thallium magnesium chloride in Cmcm
functional: r²SCAN+rVV10
mean atomic volume: 24.0 Å³/atom